[r2SCAN] Gd3Al (space group Pm-3m): volume = 27.8 Å³ per atom
[r2SCAN+rVV10] Bi5 Na1 O18 Ta4 (space group Cm, monoclinic): volume = 13.2 Å³ per atom
[r2SCAN] La3 Mg3 Ru2 (space group P4/mmm, tetragonal): volume = 25.0 Å³ per atom
[PBE0] Ge7 O32 Os1 Zr8 (space group C2, monoclinic): volume = 10.5 Å³ per atom
[r2SCAN+rVV10] Co1 La1 Sb2 (space group P4/nmm, tetragonal): volume = 24.4 Å³ per atom
[r2SCAN] Ga1 N2 Ti4 (space group P6_3/mmc, hexagonal): volume = 12.7 Å³ per atom
[r2SCAN+rVV10] Bi2 Ge2 Se5 (space group P-3m1, trigonal): volume = 25.9 Å³ per atom
[r2SCAN] Hf4 N5 Nb1 (space group P-6m2, hexagonal): volume = 11.5 Å³ per atom
[r2SCAN] Al2 Co1 Mn1 (space group I4/mmm, tetragonal): volume = 12.5 Å³ per atom
[r2SCAN+U] Cr3 Li4 Nb2 O16 Ti3 (space group Cm, monoclinic): volume = 10.4 Å³ per atom
[r2SCAN] YFe4Ge2 (space group Pnnm), no spin: volume = 13.7 Å³ per atom
[r2SCAN] Ag2CdSnSeS3 (space group Cm): volume = 25.4 Å³ per atom